Computed values

r2SCAN+rVV10 run on m-ZrO₂ (111) slab in vacuum (P21/c, 5 cation layers), biaxially strained by +3%, no adsorbates (remark: not checked against measurements) finished: mean bond length of O bound to 2 cations (at the surface) = 2.04 Å, mean Bader charge of O bound to 2 cations (at the surface) = -1.29 e, mean bond length of O bound to 3 cations (at the surface) = 2.15 Å, mean Bader charge of O bound to 3 cations (at the surface) = -1.32 e, mean bond length of O bound to 4 cations (at the surface) = 2.25 Å, mean Bader charge of O bound to 4 cations (at the surface) = -1.35 e
r2SCAN+rVV10 run on a free-standing (101) film of 8 cation layers cut from polar orthorhombic (Pca21) HfO2, polar axis c, with 2 × (OH⁻ added on the positive face and H⁺ added on the negative face) per 36 Å² cell (remark: not checked against measurements) finished: mean bond length of O bound to 2 cations (at the polarization's positive face) = 2.09 Å, mean Bader charge of O bound to 2 cations (at the polarization's positive face) = -1.34 e, mean bond length of O bound to 3 cations (at the polarization's positive face) = 2.12 Å, mean Bader charge of O bound to 3 cations (at the polarization's positive face) = -1.31 e, mean bond length of OH bound to 2 cations (at the polarization's positive face) = 2.21 Å, mean Bader charge of OH bound to 2 cations (at the polarization's positive face) = -0.71 e
r2SCAN+rVV10 run on m-Hf₀.₅Zr₀.₅O₂ (011) slab in vacuum (P21/c, 16 cation layers), clean surfaces, Hf and Zr occupying alternate lattice planes (remark: not checked against measurements) finished: mean bond length of O bound to 2 cations (at the face with the lower vacuum level) = 1.98 Å, mean Bader charge of O bound to 2 cations (at the face with the lower vacuum level) = -1.21 e, mean bond length of O bound to 3 cations (at the face with the lower vacuum level) = 2.13 Å, mean Bader charge of O bound to 3 cations (at the face with the lower vacuum level) = -1.33 e
r2SCAN+rVV10 run on freestanding (001)-oriented brookite (Pbca) TiO₂ film 6 cation layers thick, hkl for a 9.2 × 5.4 × 5.1 Å cell, ε_biax = +2%, bare (remark: not checked against measurements) finished: mean bond length of O bound to 2 cations (at the surface) = 1.84 Å, mean Bader charge of O bound to 2 cations (at the surface) = -1.13 e